Calculated properties

Compound & Space group & Case & Functional & Density of states within about 0.4 eV of the Fermi energy [states/eV per atom] \\
\hline
Ba2LaCu2TaO8 & P4/mmm & neutral H interstitial, 28-atom cell & DFT-PBEsol & 0.172 \\